[r2SCAN] (10-11) Ta4SiC2 surface in #194: surface energy per unit area = 2.58 J m⁻²
[r2SCAN] Ta8B11 in #44: modulus of rigidity = 229 GPa, Young's modulus of elasticity = 549 GPa
[r2SCAN+rVV10, with faces that a learned potential relaxed and DFT didn't] In2BiAs in #122, face: (0 0 1): 5 nm particle formation energy from slabs optimized with a machine learning potential rather than DFT = -0.033 eV atom⁻¹
[the study of a defect (r2SCAN, against HSE06's band edges)] YBiO3 in #161, Al in an interstitial position (Al_i): defect formation energy E_f (E_F at midgap, most favorable chemical potentials) = 3.39 eV, midgap interstitial formation energy E_form relative to the elemental phase = -1.81 eV